HSE06 run on fluorite-type CoSi2 (space group Fm-3m), +2% biaxial strain in the (110) plane finished: density of electronic states g(E) within roughly 0.2 eV on either side of the Fermi level = 0.273 states/eV per atom, Fermi velocity averaged over the Fermi surface = 9.267 10⁵ m/s
Hartree-Fock run on Mg2Cd4S5Se (space group Pmm2) finished: theoretical electronic band gap = 7.69 eV